CCSD(T)//ωB97X-D3(BJ) gives the gas-phase dissociative ionization e⁻ + Ru(dmbd) → Ru⁺ + dmbd + 2 e⁻ (dmbd: 2,3-dimethylbutadiene) (remark: not checked against measurements; a large triples correction; an atom's spin-orbit lowering may be too small) a 0 K thermochemical limit for the reaction of 9.78 eV.
CCSD(T)//ωB97X-D3(BJ) gives the gas-phase dissociative electron attachment e⁻ + Zn(allyl)Cl → Zn(allyl)⁻ + Cl (remark: not checked against measurements) a 0 K thermochemical limit for the reaction of 3.42 eV.
PBE0-D3(BJ)//ωB97X-D3(BJ) predicts that the reaction GeCl2(OH2)(g) + e⁻ → GeCl(OH2)(g) + Cl⁻(g) (remark: not checked against measurements) has a 0 K thermochemical limit for the reaction of 0.65 eV.
ωB97M-V//ωB97X-D3(BJ) predicts that the gas-phase dissociative ionization e⁻ + BeMe2 → BeMe + CH3⁺ + 2 e⁻ (remark: not checked against measurements) has a 0 K thermochemical limit for the reaction of 13.88 eV.
r²SCAN-D4//ωB97X-D3(BJ) predicts that the gas-phase ion-pair dissociation e⁻ + SiH2(OH2) → SiH(OH2)⁺ + H⁻ + e⁻ (remark: not checked against measurements) has a 0 K thermochemical limit for the reaction of 9.08 eV.
ωB97M-V//ωB97X-D3(BJ) gives the reaction SiOCl(OH)(g) + e⁻ → SiCl(OH)⁺(g) + O(g) + 2e⁻ (remark: not checked against measurements) a 0 K thermochemical limit for the reaction of 14.86 eV.
r²SCAN-D4//ωB97X-D3(BJ) gives the dipolar dissociation (DD) channel e + MoH2F → F⁻ + [MoH2]⁺ + e (gas phase, rearranged cation) (remark: not checked against measurements) a 0 K thermochemical limit for the reaction of 9.28 eV.
r²SCAN-D4//ωB97X-D3(BJ) gives the reaction Zr(GeH3)Cl3(g) + e⁻ → Zr(GeH3)Cl2(g) + Cl⁻(g) (remark: not checked against measurements) a 0 K thermochemical limit for the reaction of 1.58 eV.